Calculated properties

## cubic Y₂O₃, Si-on-Y substitution (Si(Y)), charge 0, spin 1/2, on the Y site with 6 O at a mean 2.28 Å, about C1 symmetry, nucleus: Y with 6 O at 2.20 to 2.65 Å, with the most spin
DFT-HSE06 results
remark: hardly checked against measurements for such a metal; this charge is never the stable one; the orbital term is left out, and may be large; the isotropic part lacks core polarization
⁸⁹Y isotropic hyperfine coupling constant: -79.8 MHz
anisotropic ⁸⁹Y hyperfine parameter b (A∥ = a + 2b): -4.23 MHz

## HfZrO4 (Pc), Y on Zr's site next to Y on Zr's site, polar orthorhombic phase, Hf and Zr in alternate (001) planes, charge -1, spin 1/2, about C1 symmetry, nucleus: Y with 7 O at 2.16 to 2.35 Å, part of the defect, 4.43 Å from the atom with the most spin
DD-PBE0 on HSE06 geometries results
remark: this charge is never the stable one; the isotropic part lacks core polarization
⁸⁹Y isotropic hyperfine coupling constant: -0.47 MHz
anisotropic ⁸⁹Y hyperfine parameter b (A∥ = a + 2b): -0.15 MHz